First-principles data

At the HSE06 on r²SCAN geometries level, an O vacancy with one H 3.3 Å away (charge 0; as H on metal; the missing O was bonded to 2 In, 1 Ga and 1 Zn; the metals nearest to the vacant site are In at 1.9 Å, In at 2.0 Å, In at 2.6 Å, In at 2.8 Å and Ga at 3.4 Å) in amorphous In-Ga-Zn oxide (In:Ga:Zn = 2:3:1) (remark: not checked against measurements; a learned potential made the glass; this form is never the stable one in HSE06) shows a standard deviation of the full EPR spectrum due to In, Ga and H hyperfine splittings of 228.7 mT, a residual In, Ga and H hyperfine-induced ESR width without the dominant nucleus (SD of the full spectrum about its centre) of 86.1 mT and a normalized participation ratio of the spin density (~170-atom cell) of 0.049. At the HSE06 on r²SCAN geometries level, an O atom (bonded to 1 In and 3 Zn; 3.32 Å from the defect) at an O vacancy (charge 0; the missing O was bonded to 2 In and 1 Zn; nearest metals In at 1.7 Å, In at 2.2 Å, Zn at 2.4 Å, In at 3.0 Å and In at 3.1 Å) in amorphous InGaZnO_x (In/Ga/Zn molar ratio 2/1/3) (remark: such values missed their lab check; a learned potential made the glass) shows a nuclear quadrupole coupling constant C_Q of ¹⁷O of -1.82 MHz. At the HSE06 hybrid DFT level, O-vacancy defect near the interface of an amorphous Al₂O₃ film on amorphous SiO₂ (6.1 Å into the amorphous SiO2 from interface 1, total charge 0, reaction: among the atoms of Si-Si + HF, a step that breaks F-H and forms Si-H and Si-F) (remark: one path at one site in one model; may include a change elsewhere in the stack; not checked against measurements) shows a final-state energy, E_FS, with the bare neutral site and HF in the gas phase as the energy zero of -4.22 eV. At the HSE06 on r²SCAN geometries level, an O atom (bonded to 1 In and 3 Zn; 3.19 Å from the defect) at an O vacancy (charge +2; the missing O was bonded to 1 In and 3 Zn; nearest metals Zn at 2.2 Å, Zn at 2.2 Å, In at 2.6 Å, Zn at 2.6 Å and Zn at 3.5 Å) in amorphous In-Zn-O with In:Zn = 1:3 (remark: such values missed their lab check; a learned potential made the glass) shows a nuclear quadrupole coupling constant C_Q of ¹⁷O of -3.65 MHz. According to rev-vdW-DF2, the band of the antisymmetric Si-N stretch of NH bonded to two Si (one mode per cell) at the reacting site after the step N-H* + SiPh(OMe)3 → N-SiPh(OMe)2* + MeOH on β-Si₃N₄(0001) with 6.0 NH₂/nm² and 6.0 NH/nm² (in-plane cell area of 1.5 nm²) (remark: such values missed their lab check in r2SCAN+rVV10; the product may have lower forms) has an ω_harm of 957 cm-1. According to r²SCAN+rVV10//rev-vdW-DF2, the step ZrCl₄* + AlI₃* → AlClI₃* + ZrCl₃* on ZrAl₃(110) (D0_23 structure, Al-terminated) (remark: the same calculation in rev-vdW-DF2 missed its lab check; a lower path, on which other bonds change too, may exist; a much lower path may exist; further bonds break past the saddle) has an E_TS − E_IS, with the reactants adsorbed separately as the initial state of 2.45 eV. According to DFT (PBEsol), Sn impurity at the (213̄1) twin boundary of hcp Ru (solute concentration at the boundary of 1 atom/0.93 nm²) (remark: only its sign in r2SCAN was checked against measurements) has a solute-induced change in the work of separation per solute atom in the Rice-Wang model, lowest-energy site on either fracture surface (negative = embrittling) of -2.01 eV. At the ωB97M-V//ωB97X-D3(BJ) (ωB97X-V for some structures) level, the gas-phase ligand exchange MoF5 + SiH2Cl2 → MoHF4 + SiHCl2F shows an Eckart κ(T) for the highest transition state at T = 100 °C of 1, an Eckart κ(T) for the highest transition state at T = 200 °C of 1, an Eckart κ(T) for the highest transition state at T = 300 °C of 1 and an Eckart κ(T) for the highest transition state at T = 400 °C of 1.